According to GGA-PBEsol, Rh solute substituting for Mo at the 71° mixed dislocation with Burgers vector 1/2⟨111⟩ in molybdenum in Im3̄m (b = 1/2⟨111⟩, ξ ∥ ⟨111⟩, (110) glide plane, defect repeated periodically every 8.1 Å along the line) has a d_NN(Rh) in the bulk of 2.74 Å and a Lowdin charge of Rh, bulk of 0.17 e.
According to GGA-PBEsol, Ru-site Rh at an ⟨a⟩ edge dislocation of the prismatic slip system in elemental ruthenium in P6₃/mmc (1/3⟨11-20⟩(11̄00) slip system, line direction ξ = [0001], 1 defect per 8.5 Å of line length) has a d_NN(Rh) in the bulk of 2.64 Å and a Lowdin charge of Rh, bulk of 0.20 e.
At the GGA-PBEsol level, Rh_Cu at the 1/2⟨110⟩ edge dislocation in copper in Fm3̄m (b = 1/2⟨110⟩, ξ ∥ ⟨112⟩, (111) glide plane, defect repeated periodically every 8.7 Å along the line) shows a distance between Rh and its closest neighboring atom at the core of 2.49 Å, a Löwdin atomic charge of Rh at the dislocation core of -0.40 e, a core-centre distance of the minimum-energy site of 4.3 Å and a percentage excess in Voronoi volume at its preferred site in the pristine core of 5.9 %.
At the r²SCAN level, an Rh atom inserted into amorphous SiO₂ (q = +2, ensemble mean over amorphous models, lowest-energy site in each) (remark: this method missed its lab check; a learned potential made the glass) shows a distance between Rh and the closest atom of 2.05 Å.